DFT results

Q: What does LDA give for a (100) surface slab of Ag8Au3 (~9 Å thick ({510} of the parent cubic lattice), outermost Ag replaced by Cu)?
A: The density of states within about 0.2 eV of the Fermi level is 0.257 states/eV per atom.

Task: estimate the r2SCAN result for a (010)-oriented surface of RhIrLa2Mg4 (space group Amm2, No. 38) (8.3 Å thin film).
Answer: density of states within about 0.2 eV of the Fermi level 0.687 states/eV per atom

Task: estimate the r2SCAN+D3(BJ) result for a sheet of AgS2 (space group Fmmm) (3 layers).
Answer: density of states within about 0.2 eV of the Fermi level 0.108 states/eV per atom

Task: estimate the PBEsol result for a (10-10)-oriented surface of PtTe (space group P63/mmc, No. 194) (14.6 Å thin film).
Answer: density of states within about 0.2 eV of the Fermi level 0.551 states/eV per atom

Q: What does r2SCAN give for a (11-20)-oriented surface of Hf2PSe (space group R3m, No. 160) (3.6 Å thin film) (remark: doubtful)?
A: The density of states within about 0.2 eV of the Fermi level is 0.377 states/eV per atom.

Task: estimate the PBEsol result for In2V4CN (space group P-3m1, No. 164).
Answer: density of states within about 0.2 eV of the Fermi level 0.704 states/eV per atom, shear modulus (Hill average) 101.2 GPa, Young's modulus (Hill average) 253.3 GPa, elastic constant C11 298.9 GPa, elastic constant C12 92.46 GPa and elastic constant C13 114.2 GPa

Task: estimate the HSE06 result for a (10-10)-oriented surface of Pd6Ge2As (space group P-62m, No. 189) (5.9 Å thin film).
Answer: density of states within about 0.2 eV of the Fermi level 0.328 states/eV per atom

Q: What does mBEEF give for the (100) surface of SrCoSi (space group P4/nmm) (3.9 Å film)?
A: The density of states within about 0.2 eV of the Fermi level is 0.660 states/eV per atom.

Task: estimate the PBEsol result for a (100)-oriented surface of In5Ni6Mg (space group C2/m, No. 12) (19.6 Å thin film).
Answer: density of states within about 0.2 eV of the Fermi level 0.549 states/eV per atom

Task: estimate the BEEF-vdW result for a (110)-oriented surface of In5TiZr4 (space group P4/mmm, No. 123) (8.7 Å thin film).
Answer: density of states within about 0.2 eV of the Fermi level 1.075 states/eV per atom

Q: What does HSE06 give for AuMoV2 (space group P4/nmm, No. 129)?
A: The density of states within about 0.2 eV of the Fermi level is 0.560 states/eV per atom.

Task: estimate the r2SCAN result for CoIrSrO6 (space group P312, No. 149).
Answer: density of states within about 0.2 eV of the Fermi level 0.524 states/eV per atom, shear modulus (Hill average) 43.65 GPa, Young's modulus (Hill average) 115.4 GPa, elastic constant C11 240.9 GPa, elastic constant C12 133.0 GPa and elastic constant C13 57.40 GPa